First-principles data

We ran DD-r2SCAN on carbon substituting for aluminum in wurtzite aluminium nitride in P6₃mc (total spin moment of 0 μB in the -1 charge state and 1 μB in the -2 charge state, with a metastable structure in the -1 charge state) (remark: it has rearranged away from the named sites; one charge is never the lowest (negative U); one vibration describes it poorly; such values missed their lab check) and found that its electron–phonon coupling strength (Huang–Rhys factor) in charge state -1, from the geometry of charge state -2 is 22, its effective phonon energy ħΩ in charge state -1, along the -1/-2 configuration coordinate is 68 meV and its effective phonon energy ħΩ in charge state -2, along the -1/-2 configuration coordinate is 42 meV.